Calculated properties

formula & symmetry & theory & bare intraband plasma frequency ħω_p [eV] & lowest unscreened intraband plasma energy over electric-field directions [eV] & energy of the lowest plasmon mode [eV] & −ε′/ε″ (633 nm) & solar absorptivity of the opaque material [%] & T$_{lum}$ (film thickness 10 nm) [%] \\
\hline
Ba2ZnBi6 & C2/m & r2SCAN+rVV10 & 4.39 & 3.30 & 10.97 & 0.49 & 33 & 23 \\